First-principles data

Formula, Symmetry, Theory, N(E) within ~0.4 eV of EF [states/eV per atom]
ZrNbCAs, P-3m1, HSE06, 0.187